Calculated properties

- orthorhombic Ag5 Rh1 Y6 (No. 65), (132) slab: DFT (r2SCAN) work function φ 3.30 eV
- Ba16BiP7O24N8 (Cm): r2SCANh formation energy per atom -2.47 eV atom⁻¹
- triclinic Cs1 Sb1 Se2 (No. 2), neutral selenium monovacancy (V_Se): r2SCAN+rVV10 total magnetic moment change ΔM upon vacancy formation 0.00 μB
- triclinic N4 Sn1 Sr4 (No. 2): hybrid DFT (HSE06) calculated direct band gap 1.76 eV, calculated band gap in the presence of spin-orbit coupling 1.67 eV